Simulation summary

[HSE06] silicon, Al–O complex (Al_Si–O_i), charge 0, spin 1/2, about Cs symmetry, nucleus: Si with 3 Si at 2.32 to 2.35 Å and 1 Al at 2.39 Å, 4.17 Å from the atom with the most spin, mean of 2 alike (remark: this charge is never the stable one; probably depends on the cell's size; sensitive to the k-mesh; the isotropic part lacks core polarization): weakest principal silicon-29 hyperfine coupling = -2.28 MHz, ²⁹Si A-tensor principal component of second-largest magnitude = -2.90 MHz, ²⁹Si HF tensor principal value Aii (largest in magnitude) = -16.6 MHz